First-principles data

* ordered AlAs0.75Sb0.25 in #38: HSE06 hybrid DFT computed minimum direct energy gap 1.499 eV
* LiGaGeSeS3 in #1: r²SCAN+D3(BJ)-ATM computed minimum direct energy gap 3.099 eV